Relaxed structures from a DFT study of these cases:
- Au on Si's site with added H near the interface of HfO2/SiO2 on Si0.75Ge0.25(001) strained to Si
- Au on Si's site near the interface of HfO2/SiO2 on Si0.75Ge0.25(001) strained to Si

They can include metastable forms and reference structures, such as a clean host or a free molecule. Learned potentials proposed many of the starting structures, and made any amorphous part.

A periodic cell (AuGe22H4Hf33O130Si99, charge -2, net moment 1 μB), relaxed in HSE06:
289
Lattice="10.8885 0 0 0 10.8885 0 1.0626 -0.3853 38.1647" pbc="T T T"
O 2.841 2.758 0.057
O 8.313 8.13 0.111
Si 4.04 3.856 0.236
Si 9.472 9.267 0.217
Si 1.599 1.741 0.345
Si 1.996 7.065 0.309
Si 4.063 9.386 0.292
Si 7.203 6.986 0.418
Si 7.494 1.798 0.511
Si 9.129 3.561 0.506
Si 0.241 8.139 1.51
Si 8.507 0.044 1.645
Ge 2.827 0.053 1.56
Si 5.667 2.773 1.613
Si 3.063 5.504 1.642
Ge 5.583 8.182 1.643
Ge 8.3 5.39 1.746
Ge 0.066 2.753 1.773
Si 4.295 1.382 2.948
Ge 1.555 4.212 3.008
Si 9.809 6.791 2.971
Si 1.512 9.52 2.983
Ge 7.016 9.614 2.985
Si 6.904 4.085 3.137
Si 4.33 6.798 3.118
Si 9.761 1.287 3.18
Si 5.613 0.054 4.379
Ge 2.932 2.737 4.368
Si 8.337 2.71 4.425
Si 0.199 5.511 4.443
Si 2.907 8.196 4.373
Ge 8.403 8.159 4.359
Si 5.642 5.461 4.518
Si 0.251 10.84 4.479
Si 1.582 1.367 5.804
Si 6.977 1.37 5.767
Si 4.253 4.106 5.803
Si 9.723 4.096 5.771
Si 7.035 6.819 5.817
Si 1.563 6.856 5.766
Si 9.738 9.521 5.79
Si 4.278 9.561 5.755
Si 11.086 2.735 7.144
Si 5.651 8.202 7.128
Si 2.96 0.044 7.164
Ge 8.36 0.007 7.159
Ge 5.612 2.719 7.161
Ge 2.896 5.484 7.179
Si 8.406 5.471 7.168
Ge 11.068 8.15 7.189
Si 9.747 1.387 8.54
Si 1.519 4.093 8.546
Si 4.318 6.858 8.524
Si 6.997 9.511 8.546
Si 4.279 1.364 8.59
Ge 7.004 4.13 8.551
Si 9.716 6.795 8.61
Ge 1.568 9.577 8.561
Si 5.688 0.002 9.907
Si 11.05 0.025 9.938
Si 2.955 2.819 9.892
Si 5.616 5.504 9.909
Ge 8.328 2.677 9.969
Si 11.078 5.434 9.962
Ge 2.958 8.177 9.975
Si 8.354 8.186 9.952
Si 1.595 1.403 11.158
Si 4.387 4.092 11.284
Si 9.674 4.109 11.302
Si 1.548 6.796 11.344
Si 6.986 6.818 11.291
Si 4.367 9.575 11.303
Si 6.897 1.359 11.367
Si 9.685 9.56 11.365
Ge 11.06 2.66 12.546
Ge 2.997 0.127 12.574
Si 3.029 5.487 12.64
Ge 8.325 5.48 12.731
Ge 5.681 8.183 12.746
Si 11.084 8.186 12.713
Si 8.282 0.028 12.769
Au 5.653 2.775 12.845
Ge 1.627 4.043 13.863
Si 1.645 9.591 13.869
Si 9.733 1.34 14.06
Si 9.75 6.841 14.091
Si 4.353 1.274 14.158
Si 7.015 4.154 14.22
Si 4.252 6.849 14.163
Ge 7.024 9.546 14.335
Si 2.653 2.421 15.227
Si 10.986 5.207 15.213
Si 0.523 0.18 15.28
Si 8.751 3.056 15.328
Si 3.241 8.688 15.323
Si 5.005 10.322 15.44
Si 5.922 5.801 15.463
Si 8.259 7.879 15.622
O 1.473 1.415 15.78
O 9.947 4.08 15.867
O 6.999 6.918 15.996
H 0.862 5.845 16.311
O 3.053 3.277 16.573
O 8.213 2.248 16.672
O 11.187 10.228 16.698
O 2.451 8.584 16.817
O 5.159 5.405 16.875
H 5.271 10.634 16.879
O 8.933 8.121 17.132
Si 1.283 9.347 17.641
Si 2.599 3.387 18.098
O 6.477 3.533 18.145
Si 7.881 2.732 18.155
O 10.053 5.938 18.177
O 1.083 3.99 18.266
Si 5.318 4.651 18.262
Si 9.806 7.528 18.348
O 11.231 8.28 18.43
O 9.224 3.499 18.703
O 2.682 1.929 18.778
O 3.83 4.224 18.784
Si 10.513 4.509 18.785
O 1.99 10.262 18.799
O 7.521 1.488 19.115
O 5.926 5.581 19.462
Si 2.061 0.743 19.638
O 9.025 7.744 19.805
O 11.438 1.23 20.029
O 6.668 10.076 20.138
Si 7.537 0.549 20.397
O 10.724 4.749 20.377
O 9.115 0.228 20.665
O 2.903 0.564 21.015
Si 6.36 5.177 20.957
Si 10.397 1.013 21.207
O 7.803 4.545 21.285
Si 9.19 7.973 21.39
Hf 5.993 8.775 21.422
O 5.262 4.149 21.604
O 6.341 6.641 21.684
O 7.047 1.219 21.782
O 3.233 5.76 21.837
O 10.324 8.944 21.832
Hf 9.712 4.457 21.952
O 10.041 2.4 22.056
O 4.152 8.227 22.077
O 7.827 8.527 22.198
O 2.826 3.15 22.33
Si 3.869 4.365 22.348
O 9.32 6.565 22.253
O 1.551 7.711 22.318
O 11.077 0.281 22.491
Si 3.007 7.187 22.539
O 5.433 10.229 22.726
Hf 3.107 1.033 22.901
O 11.26 4.795 23.314
Hf 0.697 9.24 23.299
Hf 7.56 6.605 23.472
O 2.601 9.96 23.451
Hf 6.566 0.839 23.658
O 4.867 1.911 23.718
O 1.581 1.82 23.893
O 3.828 4.587 24.009
O 6.452 4.984 23.998
Hf 10.431 1.545 24.092
O 8.838 4.855 24.123
O 8.398 1.971 24.16
O 3.332 7.196 24.213
O 5.869 7.581 24.23
Hf 1.831 3.827 24.333
Hf 4.448 9.177 24.272
O 11.45 7.829 24.828
Hf 10.408 6.032 24.874
O 8.705 7.429 24.94
O 10.63 10.615 24.892
O 6.213 10.144 25.046
O 3.707 0.32 25.249
Hf 7.492 3.595 25.173
Hf 5.028 5.901 25.155
O 10.992 3.053 25.421
O 1.357 5.48 25.614
O 6.558 1.667 25.673
Hf 4.521 2.173 25.85
O 2.703 3.003 26.055
O 5.574 3.993 26.107
Hf 2.145 7.309 26.167
O 3.698 8.762 26.183
O 6.683 6.259 26.5
O 3.738 6.012 26.672
O 8.602 9.759 26.677
O 9.775 5.994 26.759
Hf 6.821 -0.247 26.899
Hf 8.29 7.567 26.932
Hf 10.522 10.42 26.943
O 1.452 0.762 27.021
O 1.274 9.114 27.035
O 7.976 3.743 27.072
Hf 3.018 10.459 27.069
O 9.923 1.445 27.209
Hf 0.931 2.701 27.314
O 4.687 0.9 27.511
O 6.489 8.828 27.718
Hf 6.501 4.906 28.058
O 1.933 6.894 28.227
O 9.965 7.926 28.177
O 7.253 1.134 28.335
O 10.379 3.906 28.355
Hf 8.866 2.491 28.539
O 2.229 3.779 28.478
O 4.896 3.684 28.648
Hf 3.371 5.46 28.654
O 8.018 6.161 28.705
Hf 9.95 5.85 28.899
O 5.207 6.396 29.006
O 2.768 9.706 29.039
O 10.614 10.319 29.026
Hf 0.822 8.5 29.135
Hf 5.586 1.873 29.358
O 0.913 1.859 29.517
Hf 5.757 8.332 29.546
O 7.29 3.453 29.568
O 5.4 10.486 29.815
O 3.719 1.501 30.052
O 11.057 6.924 30.264
O 9.261 1.86 30.424
Hf 2.347 2.963 30.359
O 2.881 5.096 30.535
O 7.369 8.208 30.526
Hf 10.885 0.474 30.74
Hf 3.603 10.362 30.686
O 9.537 4.635 30.906
O 0.888 9.345 31.042
O 4.408 8.479 31.054
O 5.844 2.486 31.399
Hf 7.921 3.229 31.559
O 1.937 0.83 31.755
O 1.054 3.671 31.82
Si 10.574 4.479 32.124
Si 7.708 8.394 32.093
O 3.501 3.374 32.216
O 7.065 4.913 32.235
O 9.166 7.829 32.34
Hf 11.156 7.852 32.307
O 9.871 0.087 32.431
O 2.392 7.2 32.414
O 7.464 9.937 32.475
Hf 2.508 5.173 32.621
Si 4.821 2.585 32.67
O 7.803 1.687 32.776
O 11.235 5.796 32.767
O 6.503 7.577 32.907
O 3.202 9.826 32.855
O 4.242 1.101 33.017
Si 8.404 0.234 33.085
Si 2.732 0.46 33.148
O 4.728 5.942 33.096
Hf 4.048 7.939 33.125
O 9.76 3.571 33.226
Si 6.375 5.928 33.249
O 5.422 3.294 34.004
O 11.17 8.707 34.087
O 1.909 0.769 34.458
O 2.443 5.194 34.573
O 8.253 0.053 34.702
O 7.183 5.831 34.656
Si 9.975 3.416 34.894
O 3.411 7.597 34.968
O 11.503 2.866 35.214
O 8.781 2.481 35.401
O 9.62 4.894 35.419
O 9.255 7.446 35.384
O 3.477 2.514 35.462
Si 5.102 2.774 35.54
Si 10.745 8.126 35.528
O 6.186 1.545 35.648
Si 1.948 1.937 35.598
Si 8.48 6.047 35.63
Si 2.436 6.438 35.606
Si 7.797 1.222 35.723
O 11.815 6.962 35.849
O 5.435 3.766 36.779
O 10.811 9.19 36.771
O 1.863 1.241 37.045
O 2.833 5.87 37.067
O 7.862 5.979 37.117
O 8.116 0.768 37.218
H 5.772 9.571 37.243
H 10.662 3.59 37.334
O 4.011 7.908 37.965

A periodic cell (AuGe22H4Hf33O130Si99, charge +1), relaxed in HSE06:
289
Lattice="10.8885 0 0 0 10.8885 0 1.0626 -0.3853 38.1647" pbc="T T T"
O 2.852 2.769 0.116
Si 4.055 3.865 0.221
O 8.324 8.139 0.168
Si 9.487 9.272 0.199
Si 1.606 1.749 0.331
Si 2.011 7.069 0.283
Si 4.082 9.399 0.273
Si 7.215 6.985 0.404
Si 7.508 1.805 0.486
Si 9.146 3.569 0.491
Ge 2.843 0.062 1.545
Si 0.258 8.144 1.491
Si 8.528 0.056 1.627
Si 5.687 2.782 1.602
Si 3.082 5.516 1.627
Ge 5.595 8.187 1.629
Ge 8.311 5.389 1.738
Ge 0.073 2.756 1.766
Si 4.312 1.386 2.927
Si 9.825 6.794 2.944
Ge 1.568 4.223 2.979
Si 1.528 9.524 2.959
Ge 7.031 9.624 2.955
Si 6.918 4.09 3.13
Si 4.342 6.808 3.101
Si 9.773 1.292 3.168
Ge 2.943 2.746 4.338
Ge 8.417 8.166 4.327
Si 5.631 0.056 4.359
Si 8.354 2.714 4.412
Si 0.212 5.515 4.42
Si 2.919 8.204 4.354
Si 0.269 -0.046 4.456
Si 5.655 5.474 4.503
Si 6.999 1.366 5.745
Si 9.743 4.1 5.747
Si 1.574 6.862 5.738
Si 4.294 9.564 5.73
Si 1.6 1.372 5.774
Si 4.261 4.113 5.772
Si 7.056 6.833 5.791
Si 9.759 9.515 5.758
Si 2.97 0.041 7.133
Ge 8.385 -0.002 7.136
Si 0.218 2.737 7.117
Ge 5.623 2.719 7.122
Si 8.432 5.484 7.137
Si 5.67 8.212 7.109
Ge 2.906 5.492 7.155
Ge 11.08 8.149 7.171
Si 4.294 1.366 8.543
Si 9.79 1.363 8.505
Si 1.521 4.109 8.517
Ge 7.018 4.132 8.489
Si 4.319 6.875 8.489
Si 7.034 9.504 8.527
Ge 1.582 9.577 8.532
Si 9.732 6.795 8.591
Si 2.939 2.792 9.841
Si 5.687 -0.003 9.867
Si 11.086 0.021 9.942
Ge 8.381 2.706 9.903
Si 5.653 5.527 9.857
Si 8.369 8.17 9.949
Si 11.087 5.436 9.953
Ge 2.979 8.194 9.964
Si 1.627 1.405 11.172
Si 4.352 4.14 11.171
Si 7.003 1.325 11.262
Si 9.696 4.09 11.295
Si 1.58 6.793 11.305
Si 6.989 6.803 11.289
Si 4.408 9.576 11.298
Si 9.704 9.553 11.334
Ge 3.109 0.187 12.576
Ge 11.068 2.642 12.551
Au 5.582 2.708 12.734
Ge 8.256 5.378 12.715
Si 3.033 5.477 12.682
Ge 5.694 8.171 12.747
Si 11.114 8.177 12.705
Si 8.292 0 12.812
Ge 1.597 4.047 13.874
Si 1.701 9.623 13.865
Si 9.765 1.303 14.061
Si 9.729 6.794 14.061
Si 4.237 6.892 14.171
Si 6.91 4.015 14.297
Si 4.423 1.326 14.35
Ge 7.031 9.488 14.354
Si 10.929 5.179 15.222
Si 0.558 0.17 15.294
Si 2.647 2.514 15.301
Si 8.717 2.919 15.378
Si 3.245 8.731 15.375
Si 5.797 5.754 15.508
Si 5.086 10.313 15.544
Si 8.261 7.793 15.629
O 1.557 1.382 15.733
O 9.824 4.069 15.77
O 7.072 6.704 15.857
H 0.782 5.801 16.337
O 3 3.359 16.625
O 8.214 2.145 16.716
O 11.196 10.221 16.677
O 2.442 8.602 16.821
O 5.079 5.456 16.928
H 5.38 10.596 16.976
O 8.892 8.05 17.116
Si 1.265 9.352 17.684
O 6.466 3.558 17.978
Si 7.844 2.723 18.19
Si 2.566 3.393 18.184
O 10.036 5.915 18.164
O 1.05 3.992 18.291
Si 5.309 4.644 18.307
Si 9.772 7.496 18.38
O 11.195 8.262 18.383
O 9.2 3.496 18.663
O 2.654 1.901 18.756
O 3.83 4.201 18.828
O 1.968 10.268 18.808
Si 10.481 4.506 18.852
O 7.399 1.541 19.165
O 5.969 5.539 19.47
Si 2.05 0.743 19.694
O 8.989 7.741 19.795
O 11.431 1.234 20.051
O 6.636 10.081 20.141
Si 7.502 0.549 20.429
O 10.688 4.755 20.412
O 9.1 0.265 20.582
O 2.912 0.56 21.035
Si 6.373 5.18 21.001
Si 10.363 1.019 21.22
O 7.805 4.514 21.276
Si 9.177 7.983 21.397
Hf 5.976 8.802 21.479
O 5.257 4.159 21.612
O 6.365 6.66 21.676
O 7.061 1.197 21.826
O 3.227 5.755 21.838
O 10.35 8.935 21.757
Hf 9.688 4.453 22.028
O 4.134 8.222 22.03
O 10.018 2.408 22.055
O 9.29 6.572 22.241
O 7.837 8.566 22.21
O 2.839 3.139 22.339
O 1.54 7.701 22.315
Si 3.865 4.367 22.369
O 11 0.265 22.503
Si 3 7.187 22.537
O 5.381 10.264 22.753
Hf 3.128 1.028 22.953
O 11.262 4.802 23.326
Hf 0.679 9.227 23.294
O 2.572 9.953 23.45
Hf 7.561 6.643 23.508
Hf 6.562 0.841 23.713
O 4.878 1.938 23.752
O 1.566 1.809 23.881
O 3.819 4.601 24.02
O 6.455 5.013 23.991
Hf 10.419 1.533 24.123
O 8.839 4.865 24.118
O 8.391 1.986 24.173
O 3.334 7.213 24.208
O 5.861 7.613 24.212
Hf 1.826 3.821 24.349
Hf 4.421 9.194 24.304
O 11.448 7.822 24.826
Hf 10.411 6.029 24.907
O 10.623 10.602 24.903
O 8.717 7.441 24.957
O 6.203 10.148 25.068
O 3.695 0.325 25.229
Hf 7.48 3.606 25.185
Hf 5.024 5.916 25.157
O 10.991 3.056 25.426
O 1.361 5.477 25.629
O 6.561 1.672 25.704
Hf 4.523 2.186 25.881
O 2.697 2.997 26.059
O 5.567 4.003 26.094
Hf 2.14 7.31 26.179
O 3.693 8.768 26.198
O 6.685 6.259 26.491
O 3.74 6.022 26.675
O 8.592 9.761 26.693
O 9.772 5.988 26.779
Hf 6.807 -0.257 26.932
O 1.441 0.765 27.023
Hf 8.285 7.576 26.957
O 1.264 9.112 27.039
Hf 10.511 10.42 26.957
O 7.97 3.746 27.078
Hf 3.002 10.464 27.08
O 9.915 1.449 27.208
Hf 0.921 2.702 27.329
O 4.677 0.885 27.513
O 6.495 8.804 27.729
Hf 6.497 4.911 28.064
O 1.927 6.891 28.234
O 9.959 7.925 28.191
O 7.248 1.128 28.353
O 10.372 3.904 28.369
Hf 8.858 2.489 28.545
O 2.229 3.774 28.486
O 4.896 3.665 28.627
Hf 3.362 5.459 28.656
O 8.009 6.165 28.714
Hf 9.941 5.847 28.915
O 5.203 6.383 29.012
O 2.755 9.707 29.037
O 10.608 10.319 29.036
Hf 0.818 8.501 29.14
Hf 5.584 1.873 29.366
O 0.911 1.857 29.524
O 7.284 3.456 29.574
Hf 5.76 8.318 29.558
O 5.391 10.464 29.806
O 3.722 1.494 30.066
O 11.053 6.926 30.28
O 9.255 1.861 30.434
Hf 2.347 2.957 30.366
O 2.885 5.093 30.541
O 7.372 8.203 30.541
Hf 10.882 0.474 30.746
Hf 3.599 10.352 30.683
O 9.532 4.636 30.921
O 0.894 9.347 31.048
O 4.402 8.467 31.06
O 5.848 2.479 31.407
Hf 7.919 3.226 31.561
O 1.938 0.834 31.766
O 1.056 3.673 31.826
Si 10.576 4.481 32.13
Si 7.707 8.398 32.105
O 3.503 3.374 32.226
O 7.068 4.91 32.25
Hf 11.153 7.849 32.297
O 9.872 0.085 32.441
O 2.391 7.2 32.424
O 9.165 7.838 32.371
O 7.457 9.942 32.486
Hf 2.509 5.174 32.615
Si 4.822 2.584 32.672
O 7.808 1.697 32.806
O 11.234 5.796 32.78
O 6.501 7.579 32.921
O 3.21 9.828 32.863
Si 8.404 0.236 33.087
O 4.245 1.109 33.051
O 4.727 5.94 33.109
Hf 4.052 7.94 33.119
Si 2.738 0.46 33.151
O 9.771 3.569 33.241
Si 6.375 5.93 33.252
O 5.425 3.298 34.009
O 11.193 8.696 34.096
O 1.919 0.77 34.471
O 2.433 5.186 34.581
O 8.261 0.048 34.711
O 7.186 5.833 34.667
Si 9.983 3.416 34.894
O 3.418 7.599 34.982
O 11.508 2.87 35.247
O 8.801 2.481 35.439
O 9.628 4.888 35.444
O 9.267 7.445 35.418
O 3.486 2.517 35.506
Si 5.11 2.775 35.53
Si 10.762 8.118 35.523
Si 1.955 1.942 35.593
Si 8.488 6.043 35.619
Si 2.443 6.437 35.594
Si 7.806 1.223 35.713
O 6.196 1.554 35.673
O 11.83 6.969 35.903
O 5.443 3.768 36.787
O 10.812 9.195 36.776
O 1.869 1.248 37.058
O 2.857 5.864 37.066
O 7.872 5.979 37.123
O 8.113 0.76 37.224
H 5.8 9.587 37.236
H 10.713 3.633 37.348
O 4.024 7.924 37.98

A periodic cell (AuGe22H4Hf33O130Si99, charge -3), relaxed in HSE06:
289
Lattice="10.8885 0 0 0 10.8885 0 1.0626 -0.3853 38.1647" pbc="T T T"
O 2.84 2.765 0.09
O 8.309 8.135 0.138
Si 4.041 3.863 0.24
Si 9.472 9.269 0.216
Si 1.998 7.069 0.301
Si 4.067 9.394 0.3
Si 1.599 1.745 0.353
Si 7.2 6.987 0.421
Si 7.492 1.798 0.509
Si 9.129 3.563 0.513
Si 0.241 8.14 1.507
Si 8.509 0.048 1.646
Ge 2.828 0.058 1.567
Si 5.669 2.776 1.614
Si 3.061 5.511 1.643
Ge 5.582 8.184 1.65
Ge 0.062 2.753 1.781
Ge 8.297 5.391 1.75
Si 4.297 1.386 2.95
Ge 1.554 4.217 3.008
Si 9.809 6.793 2.97
Si 1.511 9.519 2.982
Ge 7.016 9.617 2.987
Si 6.903 4.085 3.14
Si 4.326 6.801 3.122
Si 9.759 1.287 3.185
Si 5.612 0.056 4.38
Ge 2.93 2.74 4.367
Si 8.335 2.711 4.428
Si 0.196 5.513 4.443
Si 2.903 8.199 4.375
Ge 8.402 8.16 4.358
Si 5.639 5.461 4.518
Si 0.25 10.839 4.479
Si 1.58 1.369 5.802
Si 6.975 1.371 5.77
Si 4.249 4.107 5.803
Si 9.721 4.097 5.772
Si 7.033 6.818 5.814
Si 1.559 6.857 5.767
Si 9.736 9.521 5.791
Si 4.276 9.564 5.754
Si 11.084 2.735 7.143
Si 5.648 8.2 7.122
Si 2.957 0.046 7.163
Ge 8.358 0.007 7.16
Ge 5.607 2.72 7.161
Ge 2.892 5.485 7.18
Si 8.402 5.47 7.168
Ge 11.064 8.15 7.19
Si 9.745 1.388 8.541
Si 1.516 4.091 8.547
Si 4.314 6.86 8.521
Si 6.995 9.505 8.54
Si 4.277 1.363 8.59
Ge 7 4.129 8.55
Si 9.712 6.792 8.609
Ge 1.565 9.578 8.559
Si 5.686 -0.007 9.899
Si 11.049 0.025 9.937
Si 2.957 2.822 9.893
Si 5.613 5.509 9.905
Ge 8.317 2.671 9.971
Si 11.07 5.428 9.962
Ge 2.953 8.176 9.975
Si 8.351 8.184 9.95
Si 1.593 1.405 11.155
Si 4.386 4.102 11.283
Si 9.662 4.106 11.302
Si 1.539 6.795 11.339
Si 6.982 6.818 11.29
Si 4.365 9.573 11.3
Si 6.883 1.346 11.361
Si 9.683 9.558 11.361
Ge 11.05 2.656 12.54
Ge 3.001 0.133 12.569
Si 3.022 5.49 12.636
Ge 8.313 5.475 12.735
Ge 5.677 8.182 12.746
Si 11.077 8.184 12.71
Si 8.274 0.02 12.763
Au 5.652 2.77 12.835
Ge 1.617 4.044 13.852
Si 1.644 9.594 13.852
Si 9.721 1.336 14.051
Si 9.741 6.841 14.09
Si 4.355 1.278 14.16
Si 6.992 4.152 14.222
Si 4.244 6.849 14.16
Ge 7.02 9.543 14.336
Si 2.645 2.428 15.222
Si 10.973 5.201 15.206
Si 0.517 0.176 15.264
Si 8.73 3.042 15.327
Si 3.233 8.688 15.312
Si 4.998 10.321 15.439
Si 5.908 5.8 15.471
Si 8.255 7.878 15.63
O 1.468 1.412 15.757
O 9.927 4.073 15.838
O 6.989 6.92 15.985
H 0.847 5.832 16.308
O 3.028 3.299 16.557
O 8.203 2.231 16.666
O 11.176 10.216 16.669
O 2.436 8.573 16.792
O 5.148 5.407 16.877
H 5.264 10.632 16.877
O 8.924 8.115 17.133
Si 1.272 9.342 17.625
Si 2.582 3.393 18.091
O 6.466 3.522 18.113
Si 7.871 2.72 18.156
O 10.042 5.936 18.173
O 1.07 4 18.257
Si 5.314 4.644 18.265
Si 9.797 7.525 18.36
O 11.225 8.274 18.41
O 2.663 1.922 18.733
O 9.216 3.497 18.674
O 3.821 4.217 18.772
Si 10.499 4.509 18.797
O 1.985 10.265 18.759
O 7.513 1.481 19.115
O 5.929 5.569 19.455
Si 2.056 0.741 19.615
O 9.028 7.755 19.808
O 11.437 1.221 20.012
O 6.666 10.063 20.128
Si 7.541 0.527 20.399
O 10.706 4.738 20.38
O 9.127 0.209 20.629
O 2.92 0.555 20.966
Si 6.363 5.171 20.958
Si 10.399 0.998 21.198
O 7.798 4.507 21.246
Si 9.183 7.969 21.403
Hf 5.983 8.778 21.44
O 5.256 4.146 21.589
O 6.363 6.633 21.677
O 7.074 1.193 21.786
O 3.216 5.742 21.83
O 10.324 8.928 21.85
O 10.037 2.384 22.036
Hf 9.688 4.438 21.966
O 4.138 8.202 21.968
O 9.298 6.546 22.234
O 7.828 8.53 22.205
O 2.823 3.138 22.29
Si 3.863 4.353 22.338
O 1.556 7.712 22.314
O 11.087 0.269 22.475
Si 3.016 7.184 22.517
O 5.408 10.228 22.724
Hf 3.122 1.024 22.859
O 11.247 4.778 23.294
Hf 0.714 9.235 23.309
O 2.623 9.967 23.445
Hf 7.556 6.614 23.493
Hf 6.578 0.822 23.673
O 4.852 1.882 23.68
O 1.603 1.8 23.876
O 3.829 4.561 23.998
O 6.442 4.984 23.986
Hf 10.44 1.533 24.094
O 8.831 4.851 24.108
O 8.412 1.976 24.157
O 3.355 7.194 24.18
O 5.867 7.589 24.213
Hf 1.823 3.818 24.315
Hf 4.452 9.198 24.321
O 11.455 7.831 24.83
Hf 10.408 6.027 24.863
O 8.729 7.431 24.924
O 10.67 10.613 24.892
O 6.277 10.119 25.02
Hf 5.019 5.902 25.149
Hf 7.476 3.589 25.172
O 3.789 0.262 25.297
O 11.001 3.033 25.405
O 6.529 1.685 25.635
O 1.366 5.472 25.572
Hf 4.495 2.197 25.824
O 2.681 3.021 26.041
O 5.56 3.998 26.109
Hf 2.126 7.292 26.187
O 3.674 8.699 26.174
O 6.702 6.252 26.467
O 3.728 5.993 26.668
O 9.82 5.98 26.749
O 8.622 9.764 26.684
Hf 8.324 7.606 26.934
Hf 10.528 10.409 26.949
Hf 6.723 10.61 26.92
O 1.516 0.755 27.072
O 7.975 3.737 27.064
O 1.295 9.106 27.064
Hf 3.098 10.416 27.115
O 9.964 1.443 27.21
Hf 0.952 2.673 27.311
O 4.666 1.094 27.542
O 6.671 8.713 27.745
Hf 6.521 4.945 28.049
O 1.913 6.865 28.235
O 9.999 7.917 28.172
O 7.253 1.138 28.317
O 10.386 3.889 28.36
Hf 8.861 2.472 28.517
O 2.243 3.762 28.488
O 4.901 3.785 28.696
Hf 3.398 5.448 28.66
O 8.054 6.141 28.706
Hf 9.985 5.84 28.872
O 5.208 6.444 28.987
O 10.614 10.314 29.036
Hf 0.832 8.501 29.148
O 2.757 9.699 29.101
Hf 5.58 1.912 29.313
Hf 5.756 8.372 29.497
O 0.909 1.859 29.554
O 7.29 3.451 29.555
O 5.409 10.519 29.779
O 3.735 1.527 30.088
O 11.051 6.923 30.284
O 9.242 1.848 30.42
Hf 2.345 2.965 30.368
O 2.868 5.108 30.544
O 7.341 8.218 30.538
Hf 10.876 0.471 30.742
Hf 3.631 10.39 30.703
O 9.536 4.616 30.931
O 4.439 8.516 31.081
O 11.738 9.346 31.066
O 5.845 2.515 31.406
Hf 7.91 3.23 31.535
O 1.939 0.829 31.774
O 1.059 3.675 31.843
Si 10.573 4.474 32.143
Si 7.687 8.411 32.093
O 3.498 3.389 32.237
O 7.078 4.924 32.245
Hf 11.132 7.847 32.297
O 2.388 7.21 32.414
O 9.145 7.847 32.361
O 9.867 0.105 32.452
O 7.45 9.956 32.483
Hf 2.5 5.184 32.613
Si 4.823 2.602 32.669
O 7.801 1.71 32.797
O 11.226 5.796 32.787
O 6.499 7.59 32.932
O 3.214 9.837 32.885
O 4.245 1.12 33.039
Si 8.397 0.251 33.086
O 4.732 5.945 33.1
Hf 4.054 7.947 33.103
Si 2.738 0.469 33.16
Si 6.378 5.937 33.25
O 9.779 3.567 33.261
O 5.421 3.306 34.016
O 11.171 8.702 34.095
O 1.916 0.78 34.476
O 2.44 5.2 34.578
O 8.245 0.061 34.709
O 7.184 5.833 34.666
Si 9.981 3.419 34.913
O 3.421 7.608 34.973
O 11.508 2.874 35.257
O 8.795 2.483 35.441
O 9.26 7.444 35.41
O 3.481 2.524 35.498
Si 5.104 2.786 35.541
O 9.62 4.892 35.455
Si 10.753 8.124 35.529
Si 1.953 1.944 35.611
Si 8.478 6.047 35.634
Si 2.448 6.45 35.597
Si 7.798 1.228 35.727
O 6.189 1.561 35.671
O 11.828 6.974 35.882
O 5.434 3.775 36.793
O 10.805 9.193 36.779
O 1.867 1.24 37.061
O 2.849 5.876 37.065
O 7.854 5.986 37.127
O 8.109 0.759 37.228
H 5.78 9.581 37.255
H 10.68 3.604 37.354
O 4.013 7.92 37.981
